{"formula": "PtNiCo2", "sg": "No. 131", "xc": "r²SCAN", "largest atomic magnetic moment [μB]": 2.15, "magnetisation μ_0M [T]": 1.26, "absolute DOS spin polarization at E_F [%]": 60, "lowest energy among non-FM spin configurations, referenced to FM [meV per magnetic atom]": 162.6}